Formula  Space group  Case  Theory  Remark  Result
TiNi (100) surface  Pnma, no. 62  slab thickness = 10.2 Å  LDA  -  density of states within about 0.2 eV of the Fermi level 1.144 states/eV per atom
AlTiRh3Ir3  Fmmm, no. 69  -  r2SCAN  -  density of states within about 0.4 eV of the Fermi level 0.765 states/eV per atom; energy of mixing from Ir3Rh3Al2 and Ir3Rh3Ti2 in the Pmmm structure -12.51 meV/atom
SbS2  C2/m  sheet, 2 layers  rVV10  -  ionization potential 4.95 eV
Y2Nb2C3  P-1  neutral C vacancy (next to 3 Nb and 3 Y), 35-atom cell, from the pure elements  PBEsol  -  formation energy 2.02 eV
AlZr3CN  P-3m1, no. 164  -  PBEsol  -  density of states within about 0.4 eV of the Fermi level 0.383 states/eV per atom
Al2WTa5C4  P-3m1, no. 164  neutral W-on-Ta antisite (WTa) (site 3 of 3), 48-atom supercell  r²SCAN+SOC  -  density of states within about 0.4 eV of the Fermi level 0.322 states/eV per atom
hafnium triselenide  P21/m, no. 11  Ru-on-Se substitution (RuSe) (site 3 of 3), 1 out of 24  r²SCAN+rVV10  -  lattice constant a 5.243 Å; lattice constant b 3.721 Å; lattice constant c 9.513 Å; mean distance from the doped site to its 4 nearest neighbours 2.480 Å; change in volume per atom -2.588 %
Ga2Zn2Pt2Sc  R-3m, no. 166  -  r2SCAN  -  formation energy -0.72 eV per atom
Be2Cd5ZnS4Te4  Cm, no. 8  -  r2SCAN  -  mean electron effective mass 0.17 electron masses
Ru2GeSi  Fm-3m, no. 225  neutral vacant Si site (VSi), 32-atom supercell  PBEsol  -  density of states within about 0.4 eV of the Fermi level 0.337 states/eV per atom
BaVAsO6  P312  neutral O vacancy, 27-atom cell  HSE06  -  calculated gap between filled and empty levels 2.063 eV; net spin moment of the cell 2 μB; largest spin moment on one atom 0.842 μB
Ni2MgSb  Fm-3m, no. 225  -  r2SCAN  -  density of states within about 0.2 eV of the Fermi level 0.404 states/eV per atom; mean Fermi velocity 6.566 10⁵ m/s
Cu4PdSb  F-43m, no. 216  neutral vacant Cu site (VCu), relative to the pure elements, supercell of 24 atoms  r²SCAN+SOC  -  formation energy 0.61 eV
Hf2TeSe  Pc, no. 7  -  optB88-vdW  doubtful: it includes the strain energy of another functional's geometry  energy of mixing from HfSe and HfTe in the I41md structure 55.82 meV/atom
PtZr2Si2  P4/mbm, no. 127  Cu-on-Pt substitution (CuPt), 1 out of 6  PBEsol  -  density of states within about 0.4 eV of the Fermi level 0.440 states/eV per atom
Cu5Au6 (001) surface  Immm, no. 71  slab thickness = 17.8 Å  BEEF-vdW  -  work function 5.08 eV